Computed values

crystal	symmetry	case	functional	remark	result
rhombohedral In2 S1 Sc2	R$\bar{3}$m, No. 166	(11$\bar{2}$0) surface plane, t$_{film}$ = 7.0 Å	HSE06	doubtful: it includes the strain energy of another functional's geometry	surface energy σ 0.90 J/m²
alpha-PbO$_2$	Pbcn, No. 60	substitutional phosphorus impurity at the oxygen site (P$_\text{O}$), 1/16 substitution	HSE06	-	substitution energy E$_{sub}$ 1.83 eV
IrIn2O6	Pnnm	(001) surface, 13.1 Å film	PBEsol	-	surface energy σ 1.33 J/m²
Te6 V2 Zr1	-	substitutional bismuth impurity at the tellurium site (Bi$_\text{Te}$) (next to 2 V and 1 Zr) in a sheet, 1/18 substitution	HISS	-	maximum atom-resolved spin moment 2.160 Bohr magnetons
InSn	P-6m2	(11-20) surface, 19.4 Å film	r²SCAN	doubtful: the cells may differ in a second way, such as a distortion that only some of them made, so their differences needn't come from the stated change	E$_{vac}$ − E$_F$ 4.03 eV
orthorhombic Sb$_2$S$_3$	-	substitutional zirconium impurity at the antimony site (Zr$_\text{Sb}$) (3-fold site), 1/16 substitution	r2SCAN+rVV10+SOC	doubtful: it includes the strain energy of another functional's geometry	substitution energy E$_{sub}$ -3.12 eV
cubic Cu1 Sn2	Fm$\bar{3}$m, No. 225	-	HSE06	doubtful	DOS near E$_F$ (about ±0.2 eV) 0.421 states/eV per atom; average band velocity magnitude at E$_F$ 12.61 10⁵ m/s
hexagonal ordered TaAs$_{0.4}$P$_{0.6}$	P$\bar{6}$m2, No. 187	-	MGGAC	-	DOS near E$_F$ (about ±0.4 eV) 0.145 states/eV per atom
cubic Ag1 Mg1 Pt1 Zr1	F$\bar{4}$3m, No. 216	-	BLYP	-	theoretical E$_g$ 0.00 eV
La2AgSi	P21/m	-	PBEsol	-	bulk modulus 54 GPa
tetragonal Al8 As1 In2 N8 Sb1	P$\bar{4}$, No. 81	-	PBEsol	-	E$_{mix}$ (ref. InAl$_4$N$_4$As and InAl$_4$N$_4$Sb, both I$\bar{4}$) 5.646 meV atom⁻¹
tetragonal ordered Cs$_{0.5}$Rb$_{0.5}$MgBi	P4mm, No. 99	substitutional indium impurity at the magnesium site (In$_\text{Mg}$), 1/8 substitution	HSE06	-	theoretical largest gap near E$_F$ 0.284 eV; theoretical gap between the highest occupied and lowest unoccupied levels 0.000 eV
tetragonal ordered Mg$_{0.25}$Cd$_{0.25}$Zn$_{0.5}$O	I$\bar{4}$, No. 82	substitutional arsenic impurity at the oxygen site (As$_\text{O}$), 1/16 substitution	HISS	doubtful	theoretical largest gap near E$_F$ 0.639 eV; net μ$_{spin}$ per cell 1 Bohr magnetons; maximum atom-resolved spin moment 0.372 Bohr magnetons
post-titanite CaGe$_2$O$_5$	-	substitutional carbon impurity at the oxygen site (C$_\text{O}$) (site 3 of 4), 1/20 substitution	PBEsol	-	theoretical gap between the highest occupied and lowest unoccupied levels 0.543 eV
tetragonal Al4 Cu1 Ru1	P4/mmm, No. 123	-	PET-OMAD-S (machine-learned potential)	without LO-TO splitting	highest Γ-point phonon frequency 315 1/cm
hexagonal La1 Mg1 Pd1	P$\bar{6}$2m, No. 189	neutral magnesium-on-lanthanum antisite (Mg$_\text{La}$), simulation box of 27 atoms	r²SCAN	-	DOS near E$_F$ (about ±0.4 eV) 0.687 states/eV per atom